r2SCAN predicts that Y2O2(CO3) (Cmcm) (at 300 K) has a lattice thermal conductivity (κ_l) along [100] of 3.9 W/mK, a phonon thermal conductivity along b of 3.4 W/mK and a κ_lat (c axis) of 4.3 W/mK.
r2SCAN+rVV10 gives tetragonal AgHg2InTe4 (I-42m, #121) an averaged Ag self-IFC of 52 N/m, an averaged Hg self-IFC of 61 N/m, an averaged In self-IFC of 111 N/m and an averaged Te self-IFC of 105 N/m.
r2SCAN + SOC predicts that negative charge carriers (e⁻) in cubic CaH6IrNa (F-43m, #216) has a Seebeck coefficient at 300 K and a carrier concentration of 1e+18 cm⁻³ of -509 μV K⁻¹, a Seebeck coefficient at 300 K and a carrier concentration of 1e+19 cm⁻³ of -312 μV K⁻¹, a Seebeck coefficient at 300 K and a carrier concentration of 1e+20 cm⁻³ of -134 μV K⁻¹ and a Seebeck coefficient at 300 K and a carrier concentration of 1e+21 cm⁻³ of -35 μV K⁻¹.
PBEsol + SOC gives Sc4Bi3Te (Cmmm) an electron-phonon interaction constant λ_el-ph of 0.22, a relative contribution of the three lowest phonon branches to λ of 16 %, a superconducting transition temperature of 0.00 K, an anisotropic superconducting transition temperature of 0.00 K, an electronic specific heat coefficient γ including electron-phonon enhancement of 8.5 mJ/(K² mol of formula units) and a D(E_F) including both spins of 0.37 per eV per atom.